Simulation summary

According to rigid-ion Morse (force field), zinc zirconate (Pnma) has a volume of 11.5 Å³ per atom.

At the DFT (r2SCAN) level, Hf2AlC (R3m) shows a volume of 16.6 Å³ per atom.